Simulation summary

| formula | theory | remark | result |
|---|---|---|---|
| single adatom of W on Ta(110) with one quarter of its top-layer sites taken by Pd | transition-state theory on PBEsol with r²SCAN+rVV10's prefactor | not checked against measurements; the added element's arrangement is assumed; the prefactor is assumed, and may be tenfold off | exchange rate per path with a surface atom at 25 °C 6.3e-05 s⁻¹; exchange rate per path with a surface atom at 100 °C 0.15 s⁻¹; exchange rate per path with a surface atom at 250 °C 1000 s⁻¹; exchange rate per path with a surface atom at 400 °C 140000 s⁻¹ |
| isolated Mn adatom on strained Cu(110) (in-plane εxx = εyy = −3%) | transition-state theory on PBEsol with r²SCAN+rVV10's prefactor | not checked against measurements; the prefactor is assumed, and may be tenfold off; only a scale, as the barrier is under 3 kT | exchange rate per path with a surface atom at 400 °C 1.6e+11 s⁻¹ |
| lone V ad-atom on Al(100) | transition-state theory on PBEsol with r²SCAN+rVV10's prefactor | the same calculation in r2SCAN+rVV10 missed its lab check on barriers; the prefactor is assumed, and may be tenfold off; only a scale, as the barrier is under 3 kT | exchange rate per path with a surface atom at 400 °C 3.1e+11 s⁻¹ |